| Crystal | Space group | Case | Theory | Result |
|---|---|---|---|---|
| monoclinic CoNi$_4$Si$_{10}$ | #12 | - | LDA | mean density of states in a window of roughly ±0.4 eV centred on E$_F$ 0.233 states/eV per atom |
| NbW3Se5Te3 | P3m1 | - | optB88-vdW | mean density of states in a window of roughly ±0.4 eV centred on E$_F$ 0.262 states/eV per atom |
| rhombohedral W$_3$Ti$_2$Si$_2$C$_7$ | #160 | -1% [0001] uniaxial strain | PBEsol | mean density of states in a window of roughly ±0.4 eV centred on E$_F$ 0.396 states/eV per atom; elastic strain energy 0.859 meV/atom; longitudinal stress in uniaxial tension (+) or compression (−) -2.537 GPa |
| BaSrPd2Rh4In8 | P2/m | - | vdW-DF | mean density of states in a window of roughly ±0.4 eV centred on E$_F$ 0.514 states/eV per atom |